DFT results

crystal & space group & case & method & avg. NN distance r$_{NN}$ [Å] & slab thickness d between the centres of the outermost atoms [Å] & minimum distance between any two atoms [Å] \\
\hline
In2AlPSb2 & Imm2 & (010) surface, 11.0 Å film & DFT-PBEsol & 2.611 & 9.603 & 2.440 \\